DFT results

r2SCAN+rVV10 run on non-crystalline SrTiO₃, reaction Sr-O + H2 → Sr-H + H-O of one molecule with one Sr-O bond, at one 2.54 Å bond picked for a low transition state, with the attacked Sr bonded to 7 O, and the leaving O to 1 Ti and 3 Sr at angles of 100°, 104° and 146° to the bond, with the molecule beside it, before it reacts (remark: a learned potential made the glass; other bonds change too) finished: distance from the attacked Sr to the leaving O = 2.53 Å, distance from the attacked Sr to the molecule's attacking H = 3.95 Å, distance from the molecule's attacking H to the transferred H = 0.76 Å, distance from the leaving O to the transferred H = 2.11 Å